According to hybrid DFT (HSE06), missing O atom with F added, near the boundary of amorphous HfO2 on amorphous InGaZn4O7 (within non-crystalline HfO2, 5.4 Å from interface no. 1) (remark: one site in one model; the defect moves or rebonds away from this site; a lower structure may be missing; not checked against measurements) has a binding energy (positive if bound) relative to interstitial F 4.1 Å into the amorphous HfO2 (Fermi level at the VBM of amorphous InGaZn4O7) of -2.97 eV, a binding energy (positive if bound) relative to interstitial F 4.1 Å into the amorphous HfO2 (Fermi level at mid-gap of amorphous InGaZn4O7) of -0.50 eV and a binding energy (positive if bound) relative to interstitial F 4.1 Å into the amorphous HfO2 (Fermi level at the CBM of amorphous InGaZn4O7) of 0.02 eV.